DFT results

Compound; Symmetry; System; Method; Remark; Vacuum work function [eV]
Al₄Ti₂Hf (101); I4/mmm; film 4.1 angstroms in thickness; HSE06; -; 4.36
Ni2Si; -; (100) film, about 8 Å thick, with Pd for the outermost Ni; HISS; -; 4.92
Ga₂IrZr (001); Cmcm; film 12.8 angstroms in thickness; r2SCAN; -; 4.33
BSi₂P (110); I4̄2d; film 8.8 angstroms in thickness; r2SCAN+D4; -; 4.79
Ti2Ni; I4/mmm; (101) surface, 14.2 Å film; MS1; -; 3.07
Sn₂Au (001); C2/c; film 8.6 angstroms in thickness; vdW-DF2; -; 4.70
Sn₄SbAs₂ (101); I4̄2m; film 10.5 angstroms in thickness; HSE12s; -; 4.45
Mo₄NbTa₂Ti (112̄0); R3̄m; film 9.0 angstroms in thickness; r2SCAN; -; 4.60
Sn₂InPdBa (100); I4mm; film 7.3 angstroms in thickness; HISS; -; 3.75
Fe₄HfGe₂ (100); P4₂/mnm; film 3.5 angstroms in thickness; r2SCAN; -; 4.31
Al₂Rh₂Ca (100); P4/mbm; film 7.4 angstroms in thickness; HSE06; doubtful; 4.31
Sn₃Au₂ (0001); P6₃/mmc; film 6.6 angstroms in thickness; r2SCAN+rVV10; -; 4.16